First-principles data

Calculations on a sheet of Bi2Sb2S3Se3 (Pmc21) (1 layer) with PBEsol yield an electron effective mass of 0.15 m_e.
With SG4, we obtain for a neutral Al antisite on the Ir site (11-fold site) in Al4Ir3 (No. 166) (aluminum-rich, 28 atoms/cell) (remark: doubtful: it includes the strain energy of another functional's geometry) a formation energy of -0.97 eV.
Calculations on Bi substituting for Al in B2 RuAl (Pm-3m) (1 in 16) with MS-B86bl yield a density of states within about 0.4 eV of the Fermi level of 0.712 states/eV per atom.
With r²SCAN, we obtain for Sc2Ag2Al (Cmmm) a lattice constant a of 4.428 Å, a lattice constant b of 13.93 Å, a lattice constant c of 3.137 Å, a density of 5.710 g/cm³, a mean distance to the nearest neighbour of 2.793 Å and a shortest distance between two atoms of 2.695 Å.